[r²SCAN ΔSCF on r²SCAN+rVV10 geometries] hydroxylated monoclinic ZrO2(-111) surface (4.5 bridging OH/nm²), surface Zr atom (bonded to 6 O, and to O of the adsorbate; 1.5 Å below the adsorbate-free surface's top heavy atom; one of 2 alike) beside reacted 2,2,6,6-tetramethyl-3,5-heptanedione (enol) (split into C11H19O2 (on Zr) and H (on O)), 0.56 nm⁻² coverage (remark: its lab check passed, but had no case like this; its calibration, in a metal, may not carry over; other products may be lower; less sure for a transition metal in a compound): BE(Zr 3d5/2) relative to E_vac of the surface prior to adsorption (single-line experimental calibration) = 186.12 eV